Formula	Space group	Functional	Result	experimental value
Ta3Ni2Te4	P2/m	r2SCAN+rVV10	ρ_calc 9.77 g cm⁻³; atomization energy per atom 5.29 eV per atom; DOS at EF 0.525 per eV per atom	-
GdNbVN4	Amm2	r²SCAN	ρ_calc 7.62 g cm⁻³; atomization energy per atom 6.20 eV per atom; DOS at EF 0.178 per eV per atom	-
LiCrVO3	C2/m	PBE+U	ρ_calc 4.58 g cm⁻³	-
FeCl2	Pnnm	r2SCAN+U+rVV10	ρ_calc 3.40 g cm⁻³; E_compound − E_competing phases 13 meV per atom	FeCl2 (hexagonal, R-3m): density 3.16 g/cm³ (298 K)
SmRhTe	F-43m	GGA-PBE	ρ_calc 8.75 g cm⁻³; E_compound − E_competing phases -57 meV per atom	-
Ni3Be8B	R3m	r²SCAN	ρ_calc 4.54 g cm⁻³; E_compound − E_competing phases 7 meV per atom; atomization energy per atom 4.49 eV per atom; DOS at EF 0.24 per eV per atom	-
KAlSi	P4/nmm	r²SCAN	ρ_calc 2.09 g cm⁻³; E_compound − E_competing phases -60 meV per atom; atomization energy per atom 3.19 eV per atom; DOS at EF 0.15 per eV per atom	-
NaCoGeO4	Imma	r²SCAN	ρ_calc 5.02 g cm⁻³; atomization energy per atom 4.66 eV per atom	-